Relaxed structures from a DFT study of interstitial H near the interface of SiO2 on Ge(001)

They can include metastable forms and reference structures, such as a clean host or a free molecule. Learned potentials proposed many of the starting structures, and made any amorphous part.

A periodic cell (Ge96H5O71Si30, net moment 1 μB), relaxed in r2SCAN:
202
Lattice="11.3532 0 0 0 11.3532 0 -0.0758 -0.4005 28.642" pbc="T T T"
O 11.304 5.73 0.382
O 5.619 11.237 0.387
Ge 9.789 10.19 0.577
Ge 6.83 6.875 0.733
Ge 10.234 4.414 0.893
Ge 6.668 1.143 1.061
Ge 1.972 1.871 1.106
Ge 3.615 3.721 1.068
Ge 4.477 10.07 1.058
Ge 1.092 6.834 1.167
Ge 8.315 5.479 2.072
Ge 11.131 8.691 2.063
Ge 0.026 2.766 2.314
Ge 5.629 8.352 2.311
Ge 8.422 11.299 2.27
Ge 5.435 2.749 2.383
Ge 2.828 11.314 2.382
Ge 2.672 5.495 2.458
Ge 9.525 7.277 3.277
Ge 1.298 9.847 3.649
Ge 9.884 1.335 3.67
Ge 7.012 4.131 3.674
Ge 4.181 6.953 3.722
Ge 7.069 9.798 3.71
Ge 4.23 1.256 3.895
Ge 1.379 4.051 3.915
H 10.613 6.295 4.2
Ge 8.454 2.726 5.106
Ge 5.624 5.547 5.129
Ge 2.735 8.399 5.089
Ge 8.44 8.396 5.126
Ge 11.292 11.261 5.114
Ge 5.666 11.187 5.187
Ge 2.813 2.655 5.266
Ge 0.082 5.409 5.382
Ge 7.041 6.956 6.547
Ge 4.177 9.781 6.548
Ge 9.907 9.794 6.532
Ge 1.34 1.268 6.61
Ge 7.079 1.283 6.571
Ge 4.237 4.13 6.597
Ge 9.828 4.1 6.622
Ge 1.419 6.994 6.638
Ge 5.653 2.699 7.997
Ge 11.283 2.699 8.003
Ge 2.833 5.551 8.02
Ge 8.443 5.558 8.005
Ge 5.612 8.364 7.954
Ge 11.303 8.398 8.008
Ge 2.774 11.198 7.989
Ge 8.49 11.203 7.971
Ge 4.206 1.268 9.395
Ge 9.892 1.272 9.399
Ge 1.374 4.122 9.405
Ge 7.057 4.122 9.427
Ge 4.246 6.961 9.426
Ge 9.875 6.966 9.426
Ge 1.368 9.809 9.435
Ge 7.029 9.789 9.367
Ge 11.299 -0.099 10.831
Ge 2.79 2.682 10.822
Ge 8.483 2.68 10.807
Ge 5.643 5.537 10.841
Ge 11.316 5.539 10.826
Ge 2.818 8.387 10.807
Ge 8.434 8.399 10.821
Ge 5.623 11.194 10.805
Ge 7.06 1.25 12.204
Ge 4.228 4.092 12.227
Ge 9.913 4.072 12.227
Ge 1.403 6.985 12.204
Ge 9.836 9.872 12.211
Ge 1.369 1.285 12.282
Ge 7.028 6.974 12.265
Ge 4.208 9.796 12.261
Ge -0.035 8.487 13.518
Ge 5.666 2.642 13.616
Ge 2.817 5.531 13.602
Ge 8.473 5.502 13.579
Ge 2.767 -0.167 13.693
Ge 8.421 -0.116 13.717
Ge 11.308 2.687 13.73
Ge 5.59 8.378 13.716
Ge 9.946 6.982 14.819
Ge 7.097 4.058 15.01
Ge 4.201 1.272 15.052
Ge 1.356 4.216 15.078
Ge 4.151 6.951 15.119
Ge 1.361 9.756 15.129
Ge 9.86 1.274 15.179
Ge 6.992 9.791 15.156
Ge 0.392 6.18 16.218
Ge 3.062 3.009 16.309
Ge 5.504 5.302 16.336
Ge 8.721 8.463 16.266
Ge 2.248 7.849 16.376
Ge 5.55 -0.111 16.537
Ge 8.806 3.065 16.452
Ge 11.033 10.917 16.519
H 9.884 4.135 16.614
O 9.985 9.537 16.843
O 4.234 4.204 16.911
O 6.654 0.99 17.375
O 2.451 2.327 17.838
O 6.496 5.685 17.771
O 10.855 6.049 17.764
O 8.296 7.66 17.77
H 2.543 8.179 17.836
O 4.603 10.437 17.829
O 8.38 2.72 18.148
O 5.723 8.095 18.109
O 11.299 -0.001 18.227
Si 6.957 7.087 18.444
Si 7.046 1.941 18.627
O 1.269 4.507 18.725
Si 5.177 9.379 18.922
O 5.87 2.975 18.981
Si 2.212 3.266 19.127
Si 0.147 5.577 19.167
O 8.948 10.599 19.332
Si 10.553 10.735 19.533
O 3.559 3.92 19.7
O 6.408 9.994 19.743
O 0.821 6.861 19.889
O 4.054 8.868 19.947
O 11.06 9.241 19.881
O 7.271 1.103 19.983
O 7.284 7.021 20.047
Si 5.08 3.743 20.14
O 10.396 4.886 20.105
Si 7.635 10.905 20.214
O 1.574 2.41 20.339
O 5.607 5.222 20.427
O 10.853 0.353 20.791
Si 0.499 8.181 20.769
Si 6.888 5.874 21.13
O 9.553 2.612 21.216
Si 9.573 4.227 21.32
O 8.066 4.782 21.264
Si 3.401 8.391 21.338
O 1.862 8.881 21.299
O 3.369 6.768 21.469
O 5.158 2.993 21.575
O 1.666 4.549 21.84
O 7.879 10.636 21.781
Si 10.447 1.441 21.907
Si 1.614 2.902 21.887
O 11.06 7.677 22.097
Si 2.666 5.692 22.467
O 0.37 2.165 22.584
O 6.477 6.389 22.619
O 4.199 9.083 22.565
O 2.902 2.426 22.721
O 10.304 4.599 22.722
Si 4.265 3.276 22.898
O 9.67 0.675 23.103
O 3.869 4.835 23.147
Si 8.183 0.061 23.166
O 7.171 1.3 23.389
O 4.855 0.143 23.548
O 1.769 6.585 23.481
Si 0.36 7.404 23.562
Si 4.345 10.004 23.889
O 5.091 2.721 24.149
O 8.318 5.353 24.119
Si 7.043 6.315 24.143
Si 5.792 1.272 24.224
Si 9.902 5.15 24.182
O 0.605 8.842 24.243
O 10.679 6.541 24.445
O 7.958 10.361 24.367
O 7.516 7.796 24.549
O 2.898 10.166 24.569
O 5.472 9.38 24.879
Si 7.07 9.236 25.111
O 6.09 5.697 25.319
Si 1.622 9.509 25.29
O 10.198 4.145 25.417
O 6.083 1.001 25.801
O 8.275 2.451 26.069
O 0.818 10.62 26.162
O 2.181 8.336 26.259
Si 9.168 3.705 26.59
H 9.609 7.929 26.635
Si 6.485 4.983 26.739
O 7.456 9.287 26.691
Si 6.853 2.059 26.759
O 5.975 3.441 26.837
O 8.116 4.928 26.914
Si 8.602 8.512 27.549
Si 0.788 10.904 27.76
Si 2.41 8.39 27.851
O 9.91 3.27 27.952
O 5.85 5.808 27.988
O 1.66 0.877 28.071
O 7.186 1.482 28.215
O 3.913 8.852 28.202
H 3.909 3.673 28.278
O 10.691 -0.261 28.444
O 2.054 6.954 28.469
O 1.417 9.552 28.459
O 8.003 7.419 28.554

A periodic cell (Ge96H5O71Si30, charge +1), relaxed in r2SCAN:
202
Lattice="11.3532 0 0 0 11.3532 0 -0.0758 -0.4005 28.642" pbc="T T T"
O 8.101 7.903 0.038
O 11.302 5.734 0.38
O 5.634 11.226 0.368
Ge 9.811 10.178 0.563
Ge 6.859 6.884 0.773
Ge 10.256 4.393 0.874
Ge 6.681 1.134 1.038
Ge 3.632 3.713 1.047
Ge 4.487 10.062 1.031
Ge 1.993 1.862 1.089
Ge 1.118 6.815 1.151
Ge 8.349 5.442 2.089
Ge 11.182 8.674 2.066
Ge 0.032 2.739 2.286
Ge 5.612 8.346 2.314
Ge 8.428 11.284 2.251
Ge 5.447 2.738 2.362
Ge 2.692 5.484 2.441
Ge 2.845 11.307 2.364
Ge 9.583 7.244 3.331
Ge 1.319 9.858 3.649
Ge 9.889 1.32 3.652
Ge 7.006 4.116 3.673
Ge 4.18 6.943 3.724
Ge 7.081 9.784 3.701
Ge 4.242 1.25 3.876
Ge 1.384 4.038 3.874
H 10.697 6.276 4.144
Ge 8.442 2.699 5.083
Ge 5.625 5.542 5.127
Ge 2.746 8.406 5.076
Ge 11.295 11.26 5.108
Ge 8.448 8.393 5.16
Ge 5.675 11.17 5.184
Ge 2.819 2.647 5.264
Ge 0.092 5.385 5.393
Ge 4.175 9.783 6.548
Ge 9.91 9.811 6.542
Ge 1.337 1.269 6.606
Ge 7.074 1.277 6.569
Ge 4.233 4.13 6.594
Ge 9.779 4.104 6.601
Ge 1.403 7.033 6.62
Ge 7.026 6.953 6.555
Ge 5.645 2.695 7.995
Ge 11.285 2.719 7.986
Ge 2.809 5.547 8.004
Ge 8.425 5.566 8.015
Ge 5.604 8.37 7.957
Ge 11.289 8.411 8.019
Ge 2.771 11.203 7.989
Ge 8.482 11.208 7.976
Ge 4.2 1.27 9.398
Ge 9.88 1.292 9.387
Ge 1.364 4.129 9.41
Ge 7.042 4.122 9.429
Ge 4.222 6.97 9.414
Ge 9.868 6.968 9.43
Ge 1.363 9.819 9.439
Ge 7.021 9.793 9.372
Ge 11.293 -0.081 10.823
Ge 2.783 2.685 10.822
Ge 8.473 2.688 10.811
Ge 5.619 5.539 10.833
Ge 11.307 5.545 10.833
Ge 2.806 8.394 10.811
Ge 8.425 8.403 10.822
Ge 5.615 11.198 10.809
Ge 7.051 1.254 12.207
Ge 4.216 4.096 12.23
Ge 9.903 4.078 12.231
Ge 1.393 6.992 12.21
Ge 9.826 9.882 12.205
Ge 1.361 1.293 12.285
Ge 7.013 6.979 12.258
Ge 4.201 9.8 12.264
Ge 11.308 8.5 13.518
Ge 5.657 2.648 13.619
Ge 2.808 5.537 13.606
Ge 8.459 5.508 13.577
Ge 2.76 -0.162 13.694
Ge 8.412 -0.112 13.719
Ge 11.3 2.693 13.733
Ge 5.582 8.382 13.719
Ge 9.932 6.993 14.815
Ge 7.087 4.065 15.011
Ge 4.194 1.277 15.055
Ge 1.347 4.223 15.081
Ge 4.142 6.957 15.124
Ge 1.351 9.766 15.132
Ge 9.849 1.28 15.18
Ge 6.984 9.795 15.159
Ge 0.38 6.187 16.216
Ge 3.053 3.013 16.313
Ge 5.495 5.308 16.341
Ge 8.711 8.467 16.273
Ge 2.237 7.856 16.375
Ge 5.543 -0.107 16.543
Ge 8.797 3.073 16.454
Ge 11.022 10.926 16.523
H 9.876 4.144 16.607
O 9.985 9.535 16.832
O 4.226 4.208 16.907
O 6.652 0.993 17.371
O 2.442 2.326 17.836
O 6.492 5.689 17.769
O 10.849 6.051 17.759
O 8.29 7.662 17.774
H 2.532 8.188 17.834
O 4.596 10.438 17.829
O 8.372 2.725 18.145
O 5.718 8.1 18.108
O 11.284 0.013 18.225
Si 6.95 7.09 18.45
Si 7.042 1.942 18.629
O 1.262 4.506 18.717
Si 5.172 9.382 18.927
O 5.862 2.972 18.981
Si 2.204 3.266 19.128
Si 0.143 5.578 19.164
O 8.945 10.591 19.34
Si 10.55 10.738 19.536
O 3.553 3.918 19.696
O 6.404 9.999 19.744
O 0.82 6.862 19.883
O 11.071 9.246 19.864
O 7.274 1.104 19.983
O 4.05 8.87 19.951
Si 5.073 3.741 20.141
O 10.389 4.888 20.097
O 7.275 7.022 20.052
Si 7.632 10.905 20.22
O 1.566 2.41 20.34
O 5.602 5.221 20.422
O 10.85 0.353 20.795
Si 0.499 8.184 20.761
Si 6.881 5.869 21.131
O 9.551 2.613 21.214
Si 9.569 4.227 21.314
O 8.062 4.781 21.262
Si 3.398 8.392 21.343
O 1.86 8.88 21.302
O 3.368 6.769 21.473
O 5.152 2.997 21.579
O 1.665 4.55 21.837
O 7.869 10.638 21.79
Si 10.445 1.443 21.909
Si 1.61 2.903 21.889
O 11.052 7.684 22.086
Si 2.661 5.693 22.468
O 0.365 2.169 22.587
O 6.468 6.372 22.625
O 4.194 9.084 22.573
O 2.897 2.426 22.724
O 10.301 4.607 22.714
Si 4.258 3.279 22.902
O 9.666 0.678 23.106
Si 8.18 0.065 23.172
O 3.862 4.837 23.155
O 7.169 1.304 23.398
O 1.757 6.586 23.477
Si 0.351 7.409 23.549
O 4.854 0.143 23.562
Si 4.346 10.002 23.896
O 8.313 5.338 24.133
Si 7.046 6.312 24.144
Si 5.789 1.278 24.229
O 5.087 2.726 24.154
Si 9.903 5.156 24.173
O 0.601 8.847 24.235
O 10.664 6.555 24.436
O 7.96 10.369 24.382
O 7.528 7.797 24.525
O 2.902 10.165 24.587
O 5.477 9.375 24.885
Si 7.076 9.228 25.103
Si 1.62 9.5 25.284
O 10.215 4.157 25.413
O 6.107 5.72 25.35
O 6.083 1.017 25.81
O 8.281 2.47 26.061
O 0.81 10.597 26.175
O 2.174 8.319 26.251
Si 9.186 3.715 26.579
H 9.584 7.821 26.657
O 7.466 9.245 26.689
Si 6.864 2.072 26.756
Si 6.514 4.996 26.758
O 5.995 3.458 26.865
O 8.146 4.942 26.938
Si 8.613 8.486 27.549
Si 2.425 8.371 27.835
Si 0.814 10.887 27.767
O 9.93 3.258 27.938
O 5.899 5.82 28.026
O 1.694 0.859 28.061
O 7.213 1.482 28.209
O 3.93 8.835 28.183
H 3.918 3.675 28.259
O 10.74 -0.262 28.503
O 2.08 6.934 28.46
O 1.438 9.53 28.466

A periodic cell (Ge96H5O71Si30, net moment 1 μB), relaxed in r2SCAN:
202
Lattice="11.3532 0 0 0 11.3532 0 -0.0758 -0.4005 28.642" pbc="T T T"
O 8.108 7.788 0.102
O 0.054 5.724 0.283
O 5.673 11.239 0.383
Ge 9.815 10.088 0.629
Ge 10.363 4.383 0.778
Ge 6.886 6.675 0.772
Ge 3.64 3.701 1.049
Ge 4.56 10.04 1.034
Ge 6.716 1.147 1.067
Ge 2.029 1.823 1.1
Ge 1.16 6.799 1.167
Ge 11.19 8.602 2.156
Ge 0.082 2.73 2.282
Ge 5.666 8.309 2.341
Ge 8.448 11.276 2.276
Ge 5.446 2.747 2.371
Ge 2.895 11.285 2.389
Ge 8.752 5.236 2.52
Ge 2.704 5.462 2.463
H 9.713 4.284 3.373
Ge 9.878 1.365 3.659
Ge 6.925 4.127 3.734
Ge 4.156 6.978 3.738
Ge 9.873 7.131 3.669
Ge 7.067 9.809 3.727
Ge 1.332 9.868 3.658
Ge 4.218 1.298 3.902
Ge 1.295 4.129 3.897
Ge 11.287 -0.068 5.109
Ge 8.416 2.732 5.124
Ge 2.724 8.428 5.115
Ge 5.58 5.585 5.165
Ge 11.241 5.672 5.162
Ge 8.461 8.432 5.17
Ge 5.66 11.213 5.21
Ge 2.761 2.721 5.263
Ge 9.827 4.196 6.532
Ge 1.326 1.3 6.604
Ge 7.076 1.294 6.602
Ge 4.202 4.157 6.618
Ge 1.356 7.009 6.597
Ge 7.032 6.991 6.559
Ge 4.17 9.807 6.557
Ge 9.896 9.848 6.565
Ge 5.632 2.721 8.003
Ge 11.265 2.774 7.953
Ge 2.779 5.583 8.009
Ge 8.435 5.579 7.994
Ge 5.602 8.394 7.962
Ge 11.294 8.43 8.01
Ge 2.761 11.232 7.991
Ge 8.48 11.236 8.008
Ge 4.188 1.297 9.402
Ge 9.883 1.347 9.379
Ge 1.347 4.153 9.406
Ge 7.039 4.156 9.418
Ge 4.208 6.995 9.409
Ge 9.857 6.997 9.419
Ge 1.349 9.846 9.435
Ge 7.015 9.812 9.383
Ge 5.606 -0.132 10.811
Ge 11.284 -0.044 10.817
Ge 2.768 2.712 10.82
Ge 8.464 2.722 10.808
Ge 5.613 5.567 10.824
Ge 11.292 5.573 10.827
Ge 2.798 8.424 10.805
Ge 8.422 8.422 10.827
Ge 7.05 1.278 12.199
Ge 4.211 4.119 12.22
Ge 9.893 4.108 12.23
Ge 1.386 7.019 12.198
Ge 9.822 9.914 12.198
Ge 1.355 1.317 12.286
Ge 7.006 6.997 12.254
Ge 4.189 9.824 12.264
Ge 11.307 8.531 13.508
Ge 5.653 2.666 13.61
Ge 8.449 5.531 13.581
Ge 2.801 5.56 13.592
Ge 2.754 -0.136 13.7
Ge 8.406 -0.086 13.719
Ge 11.29 2.718 13.727
Ge 5.573 8.399 13.708
Ge 9.935 7.018 14.802
Ge 7.076 4.079 15.008
Ge 4.2 1.296 15.059
Ge 1.345 4.243 15.067
Ge 4.134 6.977 15.111
Ge 1.343 9.792 15.135
Ge 6.973 9.809 15.146
Ge 9.845 1.308 15.182
Ge 0.386 6.211 16.197
Ge 3.049 3.032 16.302
Ge 5.476 5.319 16.325
Ge 8.711 8.492 16.252
Ge 2.236 7.88 16.366
Ge 5.541 -0.105 16.549
Ge 8.786 3.093 16.459
Ge 11.013 10.953 16.53
H 9.852 4.174 16.625
O 9.957 9.578 16.843
O 4.212 4.226 16.926
O 6.687 0.956 17.382
O 6.488 5.703 17.742
O 10.867 6.077 17.75
O 8.293 7.671 17.747
O 2.427 2.327 17.817
H 2.527 8.196 17.83
O 4.598 10.456 17.856
O 5.723 8.12 18.097
O 11.267 0.03 18.242
O 8.37 2.728 18.154
Si 6.953 7.101 18.418
Si 7.055 1.918 18.633
O 1.301 4.535 18.695
Si 5.176 9.387 18.939
O 5.85 2.926 18.973
Si 2.19 3.258 19.112
Si 0.156 5.579 19.144
O 8.949 10.557 19.378
Si 10.553 10.729 19.549
O 3.545 3.847 19.733
O 6.402 9.995 19.773
O 0.816 6.847 19.904
O 11.105 9.242 19.855
O 7.296 1.093 19.995
O 10.396 4.843 20.035
O 7.277 7.019 20.018
O 4.067 8.853 19.968
Si 5.08 3.71 20.134
O 1.493 2.42 20.305
Si 7.636 10.892 20.25
O 5.6 5.203 20.363
O 10.847 0.326 20.824
Si 0.511 8.18 20.768
Si 6.879 5.852 21.076
O 9.549 2.593 21.208
O 8.061 4.762 21.195
Si 9.569 4.21 21.261
O 1.878 8.862 21.314
Si 3.414 8.366 21.357
O 3.375 6.741 21.469
O 5.204 3.004 21.589
O 1.655 4.537 21.828
O 7.863 10.628 21.823
Si 10.437 1.431 21.923
Si 1.594 2.891 21.858
O 11.053 7.7 22.093
Si 2.657 5.67 22.462
O 0.364 2.16 22.589
O 2.908 2.394 22.638
O 10.312 4.624 22.644
O 6.46 6.363 22.562
O 4.207 9.035 22.602
Si 4.259 3.249 22.884
O 9.654 0.682 23.127
O 3.848 4.802 23.149
Si 8.174 0.049 23.21
O 7.15 1.278 23.431
O 1.755 6.568 23.467
O 4.851 0.093 23.585
Si 0.352 7.395 23.551
Si 4.359 9.949 23.932
O 8.309 5.323 24.043
Si 9.895 5.139 24.109
Si 7.045 6.299 24.077
O 5.041 2.677 24.155
Si 5.765 1.241 24.256
O 0.609 8.817 24.261
O 10.659 6.528 24.415
O 7.969 10.351 24.424
O 7.541 7.777 24.467
O 2.916 10.107 24.622
O 5.501 9.334 24.916
Si 7.103 9.179 25.127
O 10.191 4.103 25.316
O 6.093 5.691 25.255
Si 1.625 9.458 25.324
O 6.055 0.997 25.837
O 8.261 2.436 26.038
O 0.811 10.557 26.201
O 2.171 8.276 26.289
Si 9.173 3.695 26.507
Si 6.5 4.997 26.681
H 9.613 7.716 26.734
O 7.503 9.126 26.707
Si 6.848 2.07 26.761
O 5.984 3.46 26.816
O 8.138 4.93 26.839
Si 8.627 8.373 27.618
O 9.961 3.276 27.844
Si 0.8 10.845 27.8
O 5.903 5.869 27.909
Si 2.466 8.373 27.869
O 1.66 0.833 28.075
O 7.198 1.525 28.226
O 3.963 8.898 28.154
H 3.935 3.689 28.269
O 10.716 -0.344 28.52
O 2.193 6.946 28.538
O 1.454 9.505 28.497

A periodic cell (Ge96H5O71Si30, net moment 1 μB), relaxed in r2SCAN:
202
Lattice="11.3532 0 0 0 11.3532 0 -0.0758 -0.4005 28.642" pbc="T T T"
O 11.319 5.679 0.373
O 5.635 11.203 0.363
Ge 9.816 10.132 0.633
Ge 10.267 4.335 0.848
Ge 6.925 6.858 0.769
Ge 6.668 1.118 1.049
Ge 4.5 10.035 1.048
Ge 1.997 1.837 1.107
Ge 3.634 3.687 1.052
Ge 1.082 6.774 1.203
Ge 8.383 5.377 2.06
Ge 11.092 8.576 2.203
Ge 0.054 2.733 2.304
Ge 5.66 8.326 2.309
Ge 8.431 11.296 2.265
Ge 5.431 2.71 2.381
Ge 2.707 5.462 2.442
Ge 2.844 11.276 2.376
Ge 7.012 4.089 3.645
Ge 9.9 1.326 3.668
Ge 9.661 6.783 3.741
Ge 4.196 6.94 3.715
Ge 1.313 9.822 3.653
Ge 7.098 9.791 3.701
Ge 4.217 1.239 3.893
Ge 1.36 4.079 3.893
H 8.668 5.925 4.739
Ge 8.469 2.729 5.097
Ge 5.66 5.553 5.114
Ge 2.756 8.402 5.084
Ge 11.318 11.264 5.113
Ge 11.301 5.564 5.166
Ge 8.468 8.445 5.179
Ge 5.683 11.174 5.187
Ge 2.804 2.676 5.259
Ge 4.181 9.787 6.55
Ge 1.344 1.288 6.612
Ge 7.088 1.293 6.559
Ge 4.246 4.146 6.578
Ge 9.858 4.16 6.551
Ge 1.372 6.999 6.562
Ge 7.034 6.998 6.556
Ge 9.925 9.842 6.562
Ge 5.652 2.709 7.984
Ge 11.276 2.737 7.971
Ge 2.797 5.562 7.971
Ge 8.447 5.574 7.972
Ge 5.593 8.375 7.968
Ge 11.311 8.408 7.997
Ge 2.776 11.214 7.983
Ge 8.483 11.232 7.984
Ge 4.21 1.28 9.388
Ge 9.892 1.312 9.385
Ge 1.371 4.133 9.39
Ge 7.062 4.14 9.404
Ge 4.206 6.969 9.405
Ge 9.874 6.976 9.409
Ge 1.369 9.821 9.427
Ge 7.023 9.8 9.367
Ge 5.622 -0.145 10.805
Ge 11.296 -0.076 10.812
Ge 2.789 2.695 10.809
Ge 8.477 2.704 10.802
Ge 5.625 5.547 10.812
Ge 11.314 5.553 10.815
Ge 2.806 8.4 10.807
Ge 8.435 8.409 10.81
Ge 7.058 1.268 12.2
Ge 4.224 4.104 12.216
Ge 9.91 4.091 12.222
Ge 1.391 7 12.203
Ge 7.017 6.985 12.242
Ge 9.831 9.891 12.195
Ge 1.367 1.3 12.272
Ge 4.204 9.807 12.256
Ge 11.306 8.507 13.512
Ge 5.661 2.657 13.613
Ge 2.814 5.545 13.592
Ge 8.461 5.518 13.569
Ge 2.761 -0.153 13.687
Ge 8.417 -0.103 13.712
Ge 11.304 2.7 13.722
Ge 5.587 8.387 13.707
Ge 9.931 7.001 14.812
Ge 4.196 1.284 15.049
Ge 7.09 4.073 15.006
Ge 1.353 4.23 15.068
Ge 4.147 6.962 15.113
Ge 1.352 9.772 15.124
Ge 9.857 1.286 15.175
Ge 6.986 9.801 15.15
Ge 0.385 6.195 16.203
Ge 3.057 3.023 16.305
Ge 5.496 5.313 16.337
Ge 8.71 8.475 16.272
Ge 8.8 3.076 16.447
Ge 2.242 7.863 16.363
Ge 5.54 -0.106 16.538
Ge 11.026 10.928 16.523
H 9.876 4.147 16.614
O 9.979 9.546 16.843
O 4.229 4.214 16.915
O 6.648 0.992 17.375
O 2.438 2.336 17.829
O 6.49 5.695 17.771
O 10.858 6.067 17.753
O 8.278 7.681 17.78
H 2.524 8.191 17.827
O 4.594 10.445 17.834
O 8.375 2.724 18.142
O 5.7 8.097 18.121
O 11.293 0.005 18.232
Si 6.942 7.097 18.451
Si 7.043 1.944 18.626
O 1.278 4.529 18.715
Si 5.165 9.389 18.931
O 5.868 2.979 18.982
Si 2.201 3.273 19.121
Si 0.144 5.588 19.155
O 8.944 10.6 19.337
Si 10.548 10.738 19.538
O 3.552 3.899 19.714
O 6.405 10 19.742
O 0.809 6.865 19.896
O 11.057 9.245 19.885
O 7.27 1.108 19.983
O 4.049 8.889 19.97
Si 5.078 3.739 20.145
O 10.385 4.883 20.074
O 7.266 7.028 20.056
Si 7.631 10.909 20.217
O 1.536 2.423 20.325
O 5.593 5.224 20.429
O 10.844 0.351 20.801
Si 0.491 8.185 20.777
Si 6.875 5.874 21.134
O 9.546 2.615 21.201
O 8.057 4.783 21.247
Si 9.565 4.231 21.294
O 1.854 8.881 21.311
Si 3.393 8.393 21.354
O 3.364 6.767 21.468
O 5.169 2.994 21.583
O 1.658 4.553 21.836
O 7.871 10.638 21.785
Si 10.435 1.448 21.906
Si 1.599 2.906 21.875
O 11.051 7.681 22.105
Si 2.661 5.69 22.465
O 0.358 2.173 22.583
O 6.471 6.374 22.631
O 4.182 9.066 22.598
O 2.895 2.42 22.69
O 10.302 4.613 22.69
Si 4.256 3.268 22.894
O 9.649 0.696 23.105
O 3.86 4.827 23.145
Si 8.169 0.065 23.172
O 7.14 1.289 23.393
O 1.766 6.584 23.48
O 4.827 0.124 23.578
Si 0.355 7.397 23.566
Si 4.338 9.979 23.926
O 8.319 5.335 24.114
Si 5.767 1.259 24.238
O 5.061 2.705 24.156
Si 9.905 5.135 24.16
Si 7.054 6.31 24.151
O 0.599 8.83 24.258
O 10.679 6.523 24.444
O 7.962 10.363 24.376
O 7.541 7.794 24.534
O 2.901 10.127 24.631
O 5.489 9.362 24.897
Si 7.089 9.225 25.119
Si 1.608 9.475 25.327
O 10.21 4.101 25.369
O 6.122 5.713 25.356
O 6.069 0.995 25.813
O 8.281 2.42 26.052
O 0.793 10.575 26.203
O 2.145 8.289 26.292
Si 9.199 3.661 26.558
H 9.657 7.931 26.632
O 7.49 9.258 26.697
Si 6.861 2.048 26.758
O 6 3.439 26.836
Si 6.532 4.974 26.762
O 8.165 4.893 26.912
Si 8.652 8.504 27.555
Si 0.791 10.87 27.8
O 9.975 3.209 27.894
Si 2.399 8.353 27.881
O 5.928 5.778 28.041
O 1.669 0.847 28.074
O 7.196 1.475 28.216
O 3.912 8.805 28.206
H 3.932 3.627 28.261
O 10.717 -0.292 28.534
O 2.033 6.928 28.51
O 1.425 9.522 28.5
O 8.077 7.402 28.569
